Calculated properties

Br2ICl in C2/m by r2SCAN+D3(BJ) => formation energy -0.32 eV/atom
ScZr2Al in P4/mmm by r2SCAN => formation energy -0.22 eV/atom
Ba2Ir2CoRhB4 in C222 by optB88-vdW => formation energy -0.48 eV/atom
CsN3 in P4/mmm by RPA@r2SCAN => formation energy -0.02 eV/atom [expt.: CsN3 (I4/mcm): formation enthalpy = -9.92 kJ/mol]
Tl2SrPbBr6 in R3 by BLYP => formation energy -1.52 eV/atom
ordered Hf0.2Zr0.8 in Immm by HSE06 => formation energy 0.00 eV/atom
ordered GeS0.75Te0.25 in R3m by vdW-DF3-opt1 => formation energy -0.12 eV/atom
Nb6W in C2/m by MACE-MPA-0 (machine-learned potential) => formation energy -0.01 eV/atom